Simulation summary

Compound  Space group  Case  Theory  Remark  Result
tetragonal TiSrO₃  I4/mcm, no. 140  Ti vacancy (V_Ti), N↑ − N↓ equivalent to 1 μB at q = -1 and 0 μB at q = -2, higher-lying local minimum at q = -1  HISS  one charge is never the lowest (negative U); depends on the cell's size; may include a distortion of the host itself; from an extrapolated curve; such barriers missed their lab check, and real ones can be far lower  electron capture barrier from Marcus theory (initial charge state -1) 0.27 eV; classical hole-capture energy barrier from the crossing of the configuration-coordinate curves, initial charge -2 0.08 eV; Marcus barrier for hole capture in charge state -2 0.09 eV
rutile GeO₂  -  Al substitutional on Ge (Al_Ge), M_tot = 1 μ_B at q = 0, M_tot = 0 μ_B at q = -1  HISS  from an extrapolated curve; such barriers missed their lab check, and real ones can be far lower  electron capture barrier from Marcus theory (initial charge state 0) 1.18 eV; classical hole-capture energy barrier from the crossing of the configuration-coordinate curves, initial charge -1 0.07 eV; Marcus barrier for hole capture in charge state -1 0.07 eV
β-Ga₂O₃  C2/m, no. 12  P substitutional on O (P_O), 3-fold Ga-coordinated O site, mean distance 1.91 Å, total magnetic moment 0 μB for q = +1 and 1 μB for q = 0, metastable configuration for q = +1  DFT-r2SCAN  a lower electronic state was found; one charge is never the lowest (negative U); one vibration describes it poorly; the host also self-traps holes; from an extrapolated curve; such barriers missed their lab check, and real ones can be far lower  Marcus barrier for hole capture in charge state 0 0.00 eV
AlAs  -  As vacancy (V_As), M_tot = 1 μ_B at q = +2, M_tot = 0 μ_B at q = +1  DFT-r2SCAN  one charge is never the lowest (negative U); other motions may carry the capture; from an extrapolated curve; such barriers missed their lab check, and real ones can be far lower  electron capture barrier from Marcus theory (initial charge state +2) 0.58 eV
GaN  -  Ga vacancy adjacent to a Si substitutional on Ga (V_Ga–Si_Ga), M_tot = 2 μ_B at q = 0, M_tot = 1 μ_B at q = -1  DFT-r2SCAN  the spin is unsure; such barriers missed their lab check, and real ones can be far lower  electron capture barrier from Marcus theory (initial charge state 0) 0.70 eV; classical hole-capture energy barrier from the crossing of the configuration-coordinate curves, initial charge -1 0.36 eV; Marcus barrier for hole capture in charge state -1 0.31 eV
zinc-blende Si₀.₅Ge₀.₅  -  Ge vacancy adjacent to a P substitutional on Ge (V_Ge–P_Ge), chemically ordered alloy, total spin moment of 1 μ_B in the 0 charge state and 0 μ_B in the -1 charge state  DFT-r2SCAN  the same atoms are lower as another defect; it has rearranged away from the named sites; a lower electronic state was found; other motions may carry the capture; the carrier changes its orbital on the way; one vibration describes it poorly; from an extrapolated curve; such barriers missed their lab check, and real ones can be far lower  electron capture barrier from Marcus theory (initial charge state 0) 0.08 eV
monoclinic HfO₂  -  Ta substitutional on Hf adjacent to a Ba substitutional on Hf (Ta_Hf–Ba_Hf), M_tot = 0 μ_B at q = -1, M_tot = 1 μ_B at q = -2  DFT-r2SCAN  from an extrapolated curve; such barriers missed their lab check, and real ones can be far lower  electron capture barrier from Marcus theory (initial charge state -1) 0.06 eV
Si  -  Cr interstitial adjacent to a substitutional Zn dopant (Crᵢ–Zn_Si), M_tot = 4 μ_B at q = 0, M_tot = 5 μ_B at q = -1  DD-r2SCAN  such barriers missed their lab check, and real ones can be far lower  electron capture barrier from Marcus theory (initial charge state 0) 0.15 eV; Marcus barrier for hole capture in charge state -1 1.79 eV
anatase TiO₂  I4₁/amd, no. 141  N substitutional on O (N_O), M_tot = 0 μ_B at q = +5, M_tot = 1 μ_B at q = +4  DFT-HSE06  it has rearranged away from the named sites; one charge is never the lowest (negative U); the host also self-traps holes; from an extrapolated curve; such barriers missed their lab check, and real ones can be far lower  Marcus barrier for hole capture in charge state +4 0.10 eV
hexagonal La₂O₃  P3̄m1, no. 164  vanadium substitutional on La, M_tot = 1 μ_B at q = +1, M_tot = 2 μ_B at q = 0  DD-r2SCAN  such barriers missed their lab check, and real ones can be far lower  electron capture barrier from Marcus theory (initial charge state +1) 0.29 eV
4H-SiC  P63mc  P on C's site next to interstitial C, on the hexagonal site of C, net spin 0 μB at charge +3 and 1 μB at charge +2, in a metastable form at charge +2  DFT-HSE06  it has rearranged away from the named sites; the pair isn't bound at some charges; such barriers missed their lab check, and real ones can be far lower  electron capture barrier from Marcus theory (initial charge state +3) 0.19 eV; classical hole-capture energy barrier from the crossing of the configuration-coordinate curves, initial charge +2 0.27 eV; Marcus barrier for hole capture in charge state +2 0.36 eV
Ge  -  Ge vacancy adjacent to a substitutional Si dopant (V_Ge–Si_Ge), N↑ − N↓ equivalent to 0 μB at q = 0 and 1 μB at q = -1, higher-lying local minimum at q = -1  HISS  the spin is unsure; a lower electronic state was found; the pair isn't bound at some charges; such barriers missed their lab check, and real ones can be far lower  electron capture barrier from Marcus theory (initial charge state 0) 0.69 eV; Marcus barrier for hole capture in charge state -1 0.02 eV